Calculated properties

CHGNet 0.3.0 (machine-learned potential) run on Fe13Ge3 (Pm-3m), +0.75% uniaxial strain along [110] finished: cell volume per atom = 11.7 Å^3/atom
r2SCAN meta-GGA run on tetragonal Cu8 V1 (I4/mmm), uniaxial strain ε = +3% along [001] (remark: not the ground state) finished: cell volume per atom = 12.0 Å^3/atom
DFT (PBEsol) run on orthorhombic Cd3 Mg1 O4 (Pmmm), ε_biax = +1.5% in the (001) plane finished: cell volume per atom = 12.5 Å^3/atom
BLYP run on LaCrCl2F4 (I4/mmm), spins ferromagnetic finished: cell volume per atom = 24.0 Å^3/atom
PET-OMat-S (machine-learned potential) run on hexagonal Au1 In2 Ni3 (P6/mmm), ε_biax = -0.8% in the (0001) plane finished: cell volume per atom = 17.0 Å^3/atom
PET-OMat-S (machine-learned potential) run on rhombohedral As3 Ge4 In4 S4 Sb1 (R3m) finished: cell volume per atom = 27.2 Å^3/atom
MACE-MPA-0 (machine-learned potential) run on rhombohedral Ni3 Pd3 Pt2 (R3m), at a pressure of 12 GPa finished: cell volume per atom = 13.3 Å^3/atom
DFT (PBEsol) run on tetragonal Ba5 Hf4 Te13 (I4/mmm) finished: cell volume per atom = 34.9 Å^3/atom
r2SCAN meta-GGA run on orthorhombic N2 Nb1 Ta1 (Imm2), ε_biax = +2.4% in the (001) plane finished: cell volume per atom = 11.2 Å^3/atom
DFT (PBEsol) run on rhombohedral In1 Na1 O2 (R-3m) finished: cell volume per atom = 12.4 Å^3/atom
PET-MAD-S 1.6 (machine-learned potential) run on rhombohedral Al2 N1 P1 (R3m), at a pressure of 8 GPa finished: cell volume per atom = 14.0 Å^3/atom
PET-OMat-S (machine-learned potential) run on rhombohedral Mg3 S2 Se1 (R3m) finished: cell volume per atom = 24.3 Å^3/atom
BEEF-vdW run on C10H16N2S2 (P-1), at 1 GPa finished: cell volume per atom = 9.7 Å^3/atom
PET-OMat-S (machine-learned potential) run on cubic La1 O6 Rb1 V2 (Fm-3m) finished: cell volume per atom = 12.1 Å^3/atom
DFT-LDA run on orthorhombic Ag2 Co1 Sc3 (Cmmm), ε_biax = +2.4% in the (001) plane finished: cell volume per atom = 17.4 Å^3/atom
r2SCAN meta-GGA run on rhombohedral Cd2 Se3 Te2 Zn3 (R3m), at a pressure of 1.5 GPa finished: cell volume per atom = 26.7 Å^3/atom
r2SCAN meta-GGA run on Sr2MgH6 (P-3m1), -1% uniaxial strain along [11-20] finished: cell volume per atom = 12.0 Å^3/atom
DFT (PBEsol) run on trigonal Cd5 Hg3 S7 Se1 (P3m1) finished: cell volume per atom = 25.5 Å^3/atom
r2SCAN+D3(BJ) run on triclinic C12H12Cl4AuN2 (P-1), at a pressure of 2 GPa finished: cell volume per atom = 10.6 Å^3/atom
SevenNet-l3i5+D3(BJ) (machine-learned potential) run on Zn3SiS2F6 (P-3m1) finished: cell volume per atom = 16.6 Å^3/atom
DFT (PBEsol) run on monoclinic Au6 Hf1 Mn1 (C2/m) finished: cell volume per atom = 17.0 Å^3/atom
PET-OMat-S (machine-learned potential) run on monoclinic C2 Ti5 V1 (Pm) finished: cell volume per atom = 14.1 Å^3/atom
rev-vdW-DF2 run on monoclinic Hf2 S10 Sn3 (C2/m) finished: cell volume per atom = 22.8 Å^3/atom
DFT (PBEsol) run on hexagonal C2 Cd1 Zr3 (P6_3/mmc) finished: cell volume per atom = 16.1 Å^3/atom
rVV10 run on MgMnSi (P4/nmm), -1.2% uniaxial strain along [001] finished: cell volume per atom = 15.5 Å^3/atom
HSE06+D3 run on rhombohedral Cl1 H1 S1 Ti1 (R3m), ε_biax = -0.8% in the (0001) plane finished: cell volume per atom = 14.4 Å^3/atom
SOGGA11 run on Pb3Sn2CdTe6 (C2/m), at 0.5 GPa finished: cell volume per atom = 31.2 Å^3/atom
TM run on tetragonal Ag1 Ni1 Si2 Zr1 (I-4m2) finished: cell volume per atom = 15.0 Å^3/atom
DFT (PBEsol) run on monoclinic Cd6 S4 Se1 Te1 (Cm) finished: cell volume per atom = 26.7 Å^3/atom
HSEsol+SOC run on tetragonal Cu5 O4 P1 Te1 (P4/nmm) finished: cell volume per atom = 13.0 Å^3/atom
DFT (PBEsol) run on tetragonal O1 S1 W1 (P4/nmm) finished: cell volume per atom = 13.9 Å^3/atom
MACE-MPA-0 (machine-learned potential) run on tetragonal Al1 Rh1 Ta4 (I422) finished: cell volume per atom = 17.3 Å^3/atom